Simulation summary

## MgP2Sn [I-42d]
Boltzmann equation in r2SCAN+rVV10 results
r2SCAN BTE coherent share of κ_lat at 300 K: 0.71 %
anisotropy factor κ_lat(max)/κ_lat(min) at T = 300 K from the BTE with the r2SCAN meta-GGA: 1.14
κ_lat along the lowest-conductivity axis (T = 300 K, BTE, r²SCAN): 17.92 W/(m K)
average relative linewidth ⟨Γ/ω⟩ at 300 K from the r2SCAN phonon Boltzmann equation: 0.75 %
directionally averaged lattice thermal conductivity κ_L at 300 K from the r2SCAN phonon BTE: 18.73 W/(m K)

## GeO8Ti3 [C222], temperature: 300
Boltzmann equation in PET-MAD, on a structure that the potential relaxed and DFT didn't results
relative coherence contribution to the lattice thermal conductivity at 300 K (BTE, machine-learned potential): 10.37 %
relative weight of the four-phonon channel in the scattering of phonons that carry heat, from MLIP-based Boltzmann transport at 300 K: 7.9 %
Λ_50 at 300 K (phonon BTE, MLIP): 23.2 nm
lattice thermal conductivity along the a axis at 300 K from the Boltzmann transport equation with a machine learning interatomic potential: 10.30 W/(m K)
κ_L along b at 300 K (BTE, MLIP): 5.92 W/(m K)
c-axis lattice thermal conductivity at 300 K from the Boltzmann transport equation with a machine-learned potential: 10.11 W/(m K)

## InSbTe3 [P2/m]
r2SCAN+rVV10 results
formation energy from the elements: -0.3 eV per atom

## SrHfO3 (strontium hafnate) [Pnma]
r2SCAN+rVV10 results
magnetic moment per atom: 0.0 μ_B/atom